| Crystal | Space group | System | Functional | Remark | Energy of formation [eV per atom] | expt. |
|---|---|---|---|---|---|---|
| GeSb2Se2Te2 | R3m | 2D slab, 1-layer slab | DFT-LDA | - | -0.08 | - |
| Mg2PtSi | P63/mmc | - | GGA-PBE | doubtful: it includes the strain energy of another functional's geometry | -0.53 | - |
| alpha-aluminium oxide | - | - | PBEsol+D3 | - | -3.13 | formation enthalpy = -1675.7 kJ/mol (rhombohedral, 298 K) |
| InTe | P-6m2 | - | PBE+D3(BJ) | - | -0.27 | InTe (I4/mcm): formation enthalpy = -17.2 kcal/mol (298 K) |
| MgZnBr4 | C2/m | - | PBEsol+D3(BJ) | doubtful: it includes the strain energy of another functional's geometry | -1.43 | - |
| LiFeI4 | C2/m | 2D slab, 1-layer slab | rev-vdW-DF2 | - | -0.68 | - |
| Zn2PBr | R3m | - | rVV10 | doubtful: it includes the strain energy of another functional's geometry | -0.50 | - |
| D019 Ti3Sn | P63/mmc | - | GGA-PBEsol | - | -0.36 | - |